First-principles data

| Compound | Symmetry | Theory | Remark | ΔEf [eV/atom] |
|---|---|---|---|---|
| orthorhombic In3Sc4Se | Cmmm | PET-OMAD-S (machine-learned potential) | - | -0.57 |
| Sn3SiC6 | R3m | r2SCAN+rVV10 | - | 1.28 |
| monoclinic MoPdS4 | P21/c | r²SCAN | - | -0.43 |
| In2Zn2O5 | P-3m1 | revTPSS | doubtful: it includes the strain energy of another functional's geometry | -1.32 |
| rhombohedral NiTe6Ti3 | R-3 | HSE | - | -0.71 |
| tetragonal Au2NiSn | P4/nmm | PET-OMat-S (machine-learned potential) | - | -0.07 |
| monoclinic HfSe4Te | P2/m | DFT-LDA | doubtful: it includes the strain energy of another functional's geometry | -0.67 |
| orthorhombic CdO6Pb3Zn2 | Cmm2 | vdW-DF-cx | doubtful: it includes the strain energy of another functional's geometry | -1.07 |
| orthorhombic NbNiPt | Pma2 | GGA-PBEsol | - | -0.31 |
| tetragonal FeHg | P4/mmm | DFT-LDA | not the ground state; doubtful: it includes the strain energy of another functional's geometry | 0.40 |
| InNbCl5 | Imma | vdW-DF-cx | doubtful: it includes the strain energy of another functional's geometry | -1.30 |
| tetragonal Pd2Rh5Zn | I4/mmm | MACE-MPA-0 (machine-learned potential) | - | -0.02 |
| monoclinic Bi2ClS4Y | C2/m | optB88-vdW | doubtful: it includes the strain energy of another functional's geometry | -1.21 |
| Ti8Ru3Ag | P4/mmm | PET-OMat-S (machine-learned potential) | - | -0.39 |
| tetragonal HgPb4Te5 | I4/mmm | vdW-DF-C09 | doubtful: it includes the strain energy of another functional's geometry | -0.31 |
| tetragonal Cr3Pt5 | P4/mmm | r2SCAN+rVV10 | - | -0.26 |